compound  symmetry  case  method  result
triclinic FeCl$_3$  #1  -  DFT (LDA)  calculated largest gap near E$_F$ 1.046 eV; calculated energy separation between the highest filled and lowest empty states 1.046 eV
Ti4TaRu3Al2  P4mm  (110) surface, 4.3 Å film  DFT-PBEsol  vacuum work function 4.33 eV